First-principles data

LDA run on ordered GaAs0.25P0.75 (space group No. 38) finished: highest zone-center phonon frequency of the computed cell = 401.9 cm-1, ΔH_mix relative to GaAs (P42/mnm) and GaP (P42/mnm) = 4.753 meV atom⁻¹
r2SCAN+D3(BJ) run on SrGaSi (space group No. 187) finished: cell volume per atom = 23.5 Å3/atom
r2SCAN run on Ag2HgSnS4 (space group I-42m) finished: unit-cell edge length a = 5.756 Å, c = 11.94 Å, ρ = 5.568 g/cm^3, nearest-neighbor distance averaged over all atoms = 2.475 Å, average distance between S and its 4 nearest neighbours = 2.525 Å [measured: Ag2HgSnS4 (orthorhombic): density 5.774 g/cm³ (calculated from lattice parameters, X-ray)]
LDA (VWN) run on Pt3Au2 (space group P-3m1), +2% biaxial strain in the (11-20) plane finished: theoretical band gap = 0.00 eV
HSE06 run on SrRuTeO6 (space group No. 149), under an applied pressure of 10 GPa finished: cell volume per atom = 12.9 Å3/atom
PET-MAD-S 1.6 (machine-learned potential) run on ScCu4Cd (space group No. 216) (remark: without LO-TO splitting) finished: highest phonon wavenumber at q = 0 (without LO–TO splitting) = 308 cm-1
r2SCAN run on NaCdBi (space group F-43m) finished: cell volume per atom = 29.8 Å3/atom
MS2 run on zinc tin phosphide (space group No. 115), ε_biax = +2% in the (001) plane, all other strains zero finished: energy difference ΔE with respect to the unstrained lattice = 8.392 meV atom⁻¹, mean in-plane stress (negative in compression) = 3.130 GPa
MACE-MPA-0 (machine-learned potential) run on MgPdGa (space group No. 107) finished: G_H = 27.17 GPa, Young's modulus (Voigt–Reuss–Hill average) = 72.73 GPa, elastic tensor component C11 = 93.56 GPa, elastic tensor component C12 = 79.55 GPa, elastic tensor component C13 = 64.03 GPa, elastic tensor component C33 = 81.90 GPa
vdW-DF-C09 run on TiV2Ir (space group No. 216) finished: DOS within ~0.2 eV of E_F = 0.722 states/eV per atom, mean Fermi velocity ⟨v_F⟩ = 3.778 10⁵ m/s
BEEF-vdW run on SrAu2Sn2 (space group No. 11) finished: formation enthalpy = -0.51 eV atom⁻¹
LDA run on moganite (SiO2) (space group C2/c) (remark: doubtful: it includes the strain energy of another functional's geometry) finished: formation enthalpy = -3.15 eV atom⁻¹ [measured: SiO2 (alpha, P3121): formation enthalpy -910.94 kJ/mol (298 K)]
WC run on LuRh3B2 (space group No. 191) finished: DOS within ~0.2 eV of E_F = 0.379 states/eV per atom
PBEsol run on Cd2HgZn3Te6 (space group No. 156) finished: formation enthalpy = -0.33 eV atom⁻¹
PET-MAD-S 1.6 (machine-learned potential) run on Pb2Cd2S3Se (space group No. 166) finished: G_H = 27.16 GPa, Young's modulus (Voigt–Reuss–Hill average) = 71.35 GPa, elastic tensor component C11 = 93.89 GPa, elastic tensor component C12 = 48.08 GPa, elastic tensor component C13 = 47.54 GPa, elastic tensor component C33 = 99.87 GPa
r2SCAN run on BaMg2P2 (space group I4/mmm) (remark: doubtful: two programs disagree under PBEsol) finished: lattice thermal conductivity parallel to c (300 K) = 2.019 W/(m·K)
r2SCAN run on Ni3Sn-type Ni3In, biaxially strained by +1.5% in the (11-20) plane finished: out-of-plane strain normal to (11-20) = -1.344 %
SG4 run on YScAg4 (space group No. 12) finished: DOS within ~0.2 eV of E_F = 0.406 states/eV per atom
PBEsol run on Na2SnGeCl6 (space group No. 146), -1% uniaxial strain parallel to [1-100] finished: energy difference ΔE with respect to the unstrained lattice = 0.092 meV atom⁻¹, σ (uniaxial, tension positive) = -0.109 GPa
r2SCAN+D3(BJ) run on CsBiO2 (space group No. 15) finished: theoretical band gap = 2.72 eV
rev-vdW-DF2 run on In4P3Sb (space group R3m) finished: bulk elastic modulus = 52 GPa
MACE-MPA-0 (machine-learned potential) run on TaRuCo (space group P63/mmc), -1.5% uniaxial strain along [0001] finished: cell volume per atom = 14.0 Å3/atom
vdW-DF3-opt2 run on Ca6S5Se (space group No. 12), -2% uniaxial strain parallel to [100] finished: energy difference ΔE with respect to the unstrained lattice = 2.696 meV atom⁻¹, σ (uniaxial, tension positive) = -1.846 GPa
r2SCAN run on KAlSiO4 (space group No. 82) (remark: without LO-TO splitting) finished: highest phonon wavenumber at q = 0 (without LO–TO splitting) = 1030 cm-1